First-principles data

Task: estimate the PET-MAD-S 1.6 (machine-learned potential) result for ordered Sc₀.₆Al₀.₂In₀.₂N (#44) (remark: doubtful: the cell and its end members may not have kept one structure).
Answer: ΔH_mix relative to Sc₃In₂N₅ (Immm) and Sc₃Al₂N₅ (Immm) 35.81 meV atom⁻¹

Q: What does PBEsol give for the neutral point defect Vac_Sb (13-fold site) in Co₃Ag₃Sb₂ (#99) (32-site supercell)?
A: The density of states within about 0.4 eV of the Fermi energy is 0.941 states/eV per atom, the spin polarization ratio near the Fermi energy is -49.76 %, the total spin moment m_s of the cell is 15.87 μB and the largest single-site spin moment (m_max) is 1.639 μB.

Q: What does r2SCAN+D4 give for As substituting for S in Al4Se3S (P3m1) (25% As)?
A: The theoretical widest DOS gap near the Fermi level E_F is 0.912 eV and the theoretical highest occupied to lowest unoccupied eigenvalue gap is 0.000 eV.

Task: estimate the r2SCAN result for the (110) surface plane of RuFe₂Ni (#123) (film thickness 8.4 Å) (remark: doubtful: it includes the strain energy of another functional's geometry).
Answer: surface energy per unit area 2.21 J/m2